1. Au₂As₂SeS (space group Pc): SevenNet-l3i5 (machine-learned potential) (remark: doubtful: it includes the strain energy of another functional's geometry) energy of formation -0.03 eV/atom